Simulation summary

compound  space group  case  theory  remark  result
otherwise H-covered Si(110)  -  band of the antisymmetric Ge-H stretch of GeH3 bonded to Ge (one mode per cell) at the reacting site after the step Ge2H6(g) → GeH3* + GeH3* (at two bonded surface atoms (bare Si and bare Ge)), 1.3 nm² cell  rev-vdW-DF2  not checked against measurements; the product may have lower forms  infrared intensity (per cell, field normal to the surface) 0.1 km/mol
Co(tmeda)Cl adsorbed on Co/Si-terminated CoSi2(110)  -  tmeda: tetramethylethylenediamine  rev-vdW-DF2  some starts fell apart, so it may be short-lived  Co-Cl bond length within the adsorbate 2.31 Å
CH2OH on CH2CHCH2-precovered Ru(0001) (2.9 CH2CHCH2/nm²)  -  1.02 nm² of surface per periodic cell  optB88-vdW//rev-vdW-DF2  the same calculation in rev-vdW-DF2 missed its lab check on clean surfaces  formation energy (against CH4(g), H2O(g) and H2(g)) 0.98 eV; change in adsorption energy from the clean surface (positive if weaker) 0.16 eV
surface reaction CCHCHCHC(ads) → CCHCHCC(ads) + H(ads) on IrAl(110) (Al/Ir termination, Al precoverage 15.6 nm⁻²)  -  1.02 nm² of surface per periodic cell  harmonic transition-state theory on r2SCAN+rVV10//rev-vdW-DF2  the same calculation in rev-vdW-DF2 missed its lab check on clean surfaces' barriers; the surface itself rearranges  log10 of the forward rate constant in s⁻¹ (200 °C) -7.4; log10 of the forward rate constant in s⁻¹ (300 °C) -3.8; log10 of the forward rate constant in s⁻¹ (400 °C) -1.3; log10 of the backward rate constant in s⁻¹ (300 °C, per site at unit coverages) 1.4
m-HfO2  -  complex of a substitutional Lu impurity at the Hf site and a substitutional Lu impurity at the Hf site, charge -1, spin 1/2, about C1 symmetry, nucleus: Lu with 7 O at 2.16 to 2.29 Å, part of the defect, 2.23 Å from the atom with the most spin  DD-PBE0 on HSE06 geometries  this charge is never the stable one  net spin on the atom (in its Voronoi cell) -0.001 electrons
bare (110) surface of RuAl  -  ordered monolayer of the thiol C11H22S (R-SH → RS* + ½ H2, R = undec-10-enyl)  r2SCAN+rVV10 on rev-vdW-DF2 geometries  not checked against measurements; r2SCAN+rVV10's magnetism here may be an artefact; a small difference, which magnifies errors  reaction energy per added molecule (on going from 3.19 to 3.99 per nm², negative if favourable) -3.7 eV; reaction energy per added molecule (on going from 3.99 to 5.32 per nm², negative if favourable) -2.3 eV
α-BeO  -  migration of the Ga interstitial, path: the lowest for long-range travel within one plane, charge +1  DFT-r2SCAN  a rival form or path lies close; not checked against measurements  lowest principal value of the saddle's elastic dipole less the ground state's orientation average (positive if it expands the crystal) -3.4 eV; middle principal value of the saddle's elastic dipole less the ground state's orientation average (positive if it expands the crystal) 2.9 eV; highest principal value of the saddle's elastic dipole less the ground state's orientation average (positive if it expands the crystal) 12.5 eV
formation of IrH(Me-amd)(CH3)(CO) from Ir(Me-amd)(CO) and CH4 by gas-phase oxidative addition  -  Me-amd: N,N'-dimethylacetamidinate  ωB97X-D3(BJ)  -  Hirshfeld charge on the Ir in the first reactant 0.06 e; C-H distance (reacting bond in the second reactant) 1.10 Å; C-H Mayer bond order (reacting bond in the second reactant) 1.00; Hirshfeld charge on the C in the second reactant -0.17 e
zinc-blende GaP  F-43m  N on P's site next to a vacancy of P, charge +3, atom: Ga with 1 N at 1.95 Å and 2 P at 2.34 Å, 2.0 Å from the defect  DFT-r2SCAN  -  Bader charge of Ga (ground state) 0.96 e; change in the Bader charge of Ga (from the perfect crystal) 0.16 e
gas-phase dissociative ionization e⁻ + LaCl2(OSiMe3) → LaCl(OSiMe3) + Cl⁺ + 2 e⁻  -  -  PBE0-D3(BJ)//ωB97X-D3(BJ)  not checked against measurements  thermochemical threshold energy at 0 K 18.18 eV
OH-terminated amorphous SiO2 (4.1 OH nm⁻²)  -  band of the C-C stretch of CH bonded to two C and Hf (the lower in wavenumber of 2 such; one mode per cell) at the reacting site after the step O-H* + O-Hf(C5H5)(NMe2)2* → (O)2Hf(C5H5)(NMe2)* + HNMe2 (earlier: HfCp(NMe2)3 binds at O-H and loses NMe2 as HNMe2), cell covering 1.5 square nanometres  DFT-PBEsol  not checked against measurements; one small patch, and a learned potential made the glass; the product may have lower forms; rough, from few k-points  infrared intensity (per cell, summed over both in-plane directions) 1.5 km/mol
clean (0001) surface of β-Si3N4  -  surface Si atom (bonded to 3 N, and to N of the adsorbate; 0.2 Å below the adsorbate-free surface's top heavy atom; one of 3 alike) beside intact adsorbed Zr(NMe2)4, coverage 0.67 × 10¹⁴ cm⁻²  HSE06 ΔSCF on r2SCAN+rVV10 geometries  its lab check passed, but had no case like this; the surface is metastable, as it has a lower form; partly dissociated, with a bond stretched by over 18%  core-level Si 2p3/2 binding energy (from the vacuum level of the adsorbate-free surface, calibrated to one measured line) 107.09 eV; core-level Si 2p3/2 binding-energy shift (relative to the substrate's own line) 0.28 eV
bixbyite In2O3  -  substitutional Re impurity at the In site, In site, CN = 6 (O), d_avg = 2.18 Å, M = 2 μB (q = +2), 3 μB (q = +1), metastable at q = +2  HSE06 + one-dimensional multiphonon theory  other routes probably dominate; such values missed their lab check badly, and real capture can be far faster  direct multiphonon capture cross-section at 300 K (electron capture at charge +2) 9.7e-17 cm²; direct multiphonon capture cross-section at 150 K (electron capture at charge +2) 2.1e-16 cm²; direct multiphonon capture cross-section at 450 K (electron capture at charge +2) 5.8e-17 cm²; direct multiphonon capture coefficient at 300 K (electron capture at charge +2) 2.4e-09 cm³/s; activation energy of the capture cross-section near 300 K (electron capture at charge +2) -0.03 eV
the reaction Rh(EtCp)(chd)* → Rh(cyclo[C(CHCH3)CHCHCHCH])(chd)* + H* on Rh(100)  -  chd: 1,3-cyclohexadiene  harmonic transition-state theory on optB88-vdW//rev-vdW-DF2  the same calculation in rev-vdW-DF2 missed its lab check on barriers  log10 of the forward rate constant in s⁻¹ (200 °C) 10.1; log10 of the forward rate constant in s⁻¹ (300 °C) 10.5; log10 of the forward rate constant in s⁻¹ (400 °C) 10.9; log10 of the reaction probability per collision from the gas (300 °C) 0.0
ordered In0.5Al0.5P  P-4m2, #115  substitutional Ru impurity at the In site  r2SCAN with HSE06 band edges  -  zero phonon line (electron capture at charge +1) 1.33 eV; relaxation energy (electron capture at charge +1) 0.23 eV; mean phonon energy (electron capture at charge +1) 34 meV; lower bound on the Huang Rhys factor (electron capture at charge +1) 6.6; classical barrier to nonradiative capture (electron capture at charge +1) 1.35 eV; emission width at 300 K (electron capture at charge +1) 0.27 eV
rutile SnO2  -  substitutional Tc impurity at the Sn site, charge 0, spin 3/2, about D2h symmetry, nucleus: Sn with 6 O at 2.06 to 2.07 Å, 3.19 Å from the atom with the most spin, mean of 2 alike  DD-PBE0 on HSE06 geometries  the isotropic part lacks core polarization  isotropic ¹¹⁹Sn hyperfine coupling a -180 MHz; axial ¹¹⁹Sn hyperfine coupling b (A∥ = a + 2b) -4.01 MHz